DFT (r2SCAN) run on crystalline Ni3Nb on amorphous Al2O3 with 4.5 O/nm² between them (remark: a learned potential made the glass; this method failed its lab check) finished: effective work function of the metal on the dielectric = 4.653 eV
DFT (r2SCAN) run on a-Al2O3 covered by crystalline Nb3WC4, interfacial oxygen 2 nm⁻² (remark: a learned potential made the glass; this method failed its lab check) finished: effective work function of the metal on the dielectric = 5.353 eV
DFT (r2SCAN) run on a-HfO2 covered by crystalline TcW (remark: a learned potential made the glass; this method failed its lab check) finished: effective work function of the metal on the dielectric = 4.164 eV
DFT (r2SCAN) run on a-ZrO2 covered by crystalline ReTa (remark: a learned potential made the glass; this method failed its lab check) finished: effective work function of the metal on the dielectric = 3.833 eV
DFT (r2SCAN) run on a-Al2O3 covered by crystalline OsW, interfacial oxygen 2 nm⁻² (remark: a learned potential made the glass; this method failed its lab check) finished: effective work function of the metal on the dielectric = 4.842 eV
DFT (r2SCAN) run on a-ZrO2 covered by crystalline Os3W, interfacial oxygen 2 nm⁻² (remark: a learned potential made the glass; this method failed its lab check) finished: effective work function of the metal on the dielectric = 4.658 eV
DFT (r2SCAN) run on a-HfO2 covered by largely disordered HfMg, interfacial oxygen 7 nm⁻² (remark: a learned potential made the glass; this method failed its lab check) finished: effective work function of the metal on the dielectric = 3.373 eV
DFT (r2SCAN) run on a-HfO2 covered by crystalline Ru3Hf (remark: a learned potential made the glass; this method failed its lab check) finished: effective work function of the metal on the dielectric = 4.213 eV
DFT (r2SCAN) run on a-Al2O3 covered by crystalline Hf3TiN4, interfacial oxygen 4.5 nm⁻² (remark: a learned potential made the glass; this method failed its lab check) finished: effective work function of the metal on the dielectric = 4.387 eV
DFT (r2SCAN) run on a-Al2O3 covered by largely disordered La3Mo (remark: a learned potential made the glass; this method failed its lab check) finished: effective work function of the metal on the dielectric = 3.320 eV
DFT (r2SCAN) run on crystalline TaTiN2 on amorphous HfO2 with 7 O/nm² between them (remark: a learned potential made the glass; this method failed its lab check) finished: effective work function of the metal on the dielectric = 5.134 eV
DFT (r2SCAN) run on a-SiO2 covered by Ir3W (remark: a learned potential made the glass) finished: effective work function of the metal on the dielectric = 4.720 eV, separated-electrode WF = 4.957 eV, ideal work of separation with unrelaxed surfaces = 0.741 J/m²
DFT (r2SCAN) run on crystalline HfMoC2 on amorphous Al2O3 with 2 O/nm² between them (remark: a learned potential made the glass; this method failed its lab check) finished: effective work function of the metal on the dielectric = 3.716 eV
DFT (r2SCAN) run on a-HfO2 covered by HfW (remark: a learned potential made the glass; this method failed a lab check: effective work function on HfO₂) finished: effective work function of the metal on the dielectric = 3.491 eV
DFT (r2SCAN) run on a-Al2O3 covered by crystalline Hf3MoC4, interfacial oxygen 4.5 nm⁻² (remark: a learned potential made the glass; this method failed its lab check) finished: effective work function of the metal on the dielectric = 3.969 eV
DFT (r2SCAN) run on a-ZrO2 covered by W3Co (remark: a learned potential made the glass; this method failed a lab check: effective work function on HfO₂) finished: effective work function of the metal on the dielectric = 4.121 eV